Calculated properties

r2SCAN predicts that Ba5SnBr4 (I4/m, no. 87) has a total magnetic moment per atom of 0.00 Bohr magnetons per atom.